DFT results

[SOGGA] ScFeO3 in R-3c: volume = 9.3 Å³ per atom
[PBEsol] ordered Ga0.625Al0.375As in R3m, +1% uniaxial strain along [11-20]: volume = 22.9 Å³ per atom
[SevenNet-l3i5+D3(BJ) (machine-learned potential)] LaTaN2O in P4mm: volume = 13.5 Å³ per atom
[HSE06] Fr3HBr2 in P-3m1: volume = 47.0 Å³ per atom